Calculated properties

(-111)-oriented HfF4 surface, reaction Hf* + 4 F* + CH3OH(g) → Hf vacancy + HfF3(OCH3)(g) + HF(g) at a top Hf atom (originally bonded to 6 F), 1.78 nm² cell / ωB97M-V//r2SCAN+rVV10 (remark: r2SCAN+rVV10 missed its lab check on which materials etch) / overall reaction energy per atom removed 3.28 eV
reaction Ru(chd)(CO)3* + O* → Ru(cyclo[CH2CHCHCHCHCH])(CO)3* + OH* on Ru(10-15) precovered with 5.9 O per nm², 1.69 nm² cell, chd: 1,3-cyclohexadiene / r2SCAN+rVV10//rev-vdW-DF2 (remark: the same calculation in rev-vdW-DF2 missed its lab check on clean surfaces' barriers; the layer rearranges into a higher form than its reference, and a lower one may exist; the search may have missed a lower arrangement of the layer; it binds differently on the clean surface; the clean surface's cell may differ in width) / energy of the transition state less that on the clean surface, both relative to the gas 2.30 eV
Si–O bond cleavage in SiF3-OSiH3 (a cluster model of SiO2) by F⁻ in aqueous solution, 2 further explicit waters, etchant at 1 mol/L, associative path / DLPNO-CCSD(T)/CBS//B3LYP-D4 plus ωB97M-V/SMD solvation (remark: this method missed its lab check; the change with temperature is unreliable) / log10 of the Eyring rate per bond in s⁻¹ (80 °C, 1 mol/L of etchant) 3.2
O-vacancy defect near the interface of an amorphous Hf0.5Zr0.5O2 film on amorphous SiO2, 5.4 Å into the amorphous SiO2 from interface 1, total charge 0, reaction: Si-Si + H2 → Si-H + H-Si / r2SCAN+rVV10 + transition-state theory with a kT/h prefactor (remark: one path at one site in one model; the products have a lower arrangement; not checked against measurements) / log10 of the zero-point-corrected reverse rate per second (at 125 °C) -7.2 / log10 of the zero-point-corrected reverse rate per second (at 400 °C) 1.3